Calculated properties

A (001)-oriented surface of YZr4N4 in I4/m (4.5 Å thick layer) was studied in HISS, where its work function equals 2.19 eV.
Within HSE06, a (11-20)-oriented surface of Ag2Cu7 in R-3 (4.6 Å thick layer) (remark: doubtful: it includes the strain energy of another functional's geometry) is found to have a surface energy of 1.22 J/m².
A (11-20)-oriented surface of Ge3C in R-3m (3.6 Å thick layer) was studied in r2SCAN, where its electron affinity equals 4.40 eV.
Within r2SCAN, a substitutional Sb impurity at the Zr site in Pb3Zr2TiO9 in Amm2 (1 of 4 replaced) is found to have a lattice constant a of 12.15 Å, a lattice constant b of 5.853 Å, a lattice constant c of 5.953 Å, a mean distance from the doped site to its 6 nearest neighbours of 2.102 Å and a change in volume per atom of -0.035 %.
Ru10CuRh5Pt4 in Cm (pair arrangement: intermediate) was studied in PBEsol (remark: doubtful), where its interaction energy of the pair (negative for attraction) equals -0.022 eV.
Within SOGGA, a substitutional Au impurity at the Cu site in Ag3Cu2 in I4/mmm (1 of 10 replaced) (remark: doubtful: it includes the strain energy of another functional's geometry) is found to have a substitution energy of -0.25 eV.
HfTaN2 in P-3m1 was studied in r2SCAN, where its lattice constant a equals 2.999 Å and its lattice constant c equals 5.828 Å.
A two-dimensional (2D) nanosheet of BaSe2O5 in C2/c (thickness 1 layer) was studied in HSE06+D3, where its cleavage energy equals 0.25 J/m².
A neutral Si vacancy defect in Sr2CuSi in R3m (periodic cell with 28 atoms) was studied in r2SCAN, where its density of states within about 0.4 eV of the Fermi level equals 0.623 states/eV per atom.
A neutral Ti vacancy (site 6 of 7) in Ti7VC2N6 in P1 (32-atom cell, from the pure elements) was studied in SOGGA (remark: doubtful: it includes the strain energy of another functional's geometry), where its defect formation energy equals 5.84 eV.
Within HSE06, Hf8AgAu7In8 in P-4m2 (large pair separation) is found to have a shortest distance between the two Ag atoms of 6.435 Å.
Within r2SCAN+SOC, a neutral Al vacancy defect (site 2 of 2) in BaPtAl2 in R3m (32-atom supercell, referenced to the pure elements) (remark: doubtful: it includes the strain energy of another functional's geometry) is found to have a defect formation energy of 1.18 eV.
Within HSE06+D3(BJ), a substitutional Cl impurity at the Br site in TiOBr in Pmmn (1 of 8 replaced) (remark: doubtful: the cells may differ in a second way, such as a distortion that only some of them made, so their differences needn't come from the stated change) is found to have a substitution energy of -0.74 eV.
A (001)-oriented surface of pyrite-type PbO2 (5.4 Å thick layer) was studied in PBEsol, where its calculated smallest direct gap equals 0.661 eV.
Ag3BrI2 in Imm2 was studied in r2SCAN, where its lattice constant a equals 4.596 Å, its lattice constant b equals 13.77 Å, its lattice constant c equals 6.406 Å, its density equals 5.386 g/cm³, its mean distance to the nearest neighbour equals 2.764 Å and its shortest distance between two atoms equals 2.730 Å.
A neutral C interstitial in Ta2Mo3CrC6 in P3m1 (periodic cell with 48 atoms) was studied in PBEsol, where its density of states within about 0.4 eV of the Fermi level equals 0.350 states/eV per atom.
A (101) film of Mg2PdSn2 (about 9 Å thick (on the ordered crystal's own axes), with In for the outermost Mg) was studied in r2SCAN, where its calculated band gap equals 0.00 eV.
RbGaSbH in P3m1 was studied in HSE06, where its lattice constant a equals 4.393 Å, its lattice constant c equals 6.382 Å, its density equals 4.327 g/cm³, its mean distance to the nearest neighbour equals 2.177 Å and its shortest distance between two atoms equals 1.637 Å.
A (10-10)-oriented surface of Sr2LaTe3 in P-3m1 (11.9 Å thick layer) was studied in r2SCAN+SOC, where its work function equals 3.23 eV.
A (001)-oriented surface of WTiO4 in P21 (10.1 Å thick layer) was studied in HISS+SOC, where its electron affinity equals 5.51 eV.
Within r2SCAN, Cr2NbMoN4 in P3m1 is found to have a lattice constant a of 2.799 Å and a lattice constant c of 10.88 Å.
A (100)-oriented surface of UIr2Ge2 in P4/nmm (6.2 Å thick layer) was studied in r2SCAN (remark: not the ground state), where its net moment equals 0.41 μB per atom.
A (010)-oriented surface of BeCdHgTe3 in Cm (6.5 Å thick layer) was studied in HSE06, where its mean distance to the nearest neighbour equals 2.537 Å, its distance between the film's outermost nuclei equals 4.876 Å and its shortest distance between two atoms equals 2.364 Å.
MnNi5 in Cmmm was studied in MACE-MPA-0 (machine-learned potential), where its lowest optical phonon at the zone centre (negative if imaginary) equals 159.3 cm⁻¹.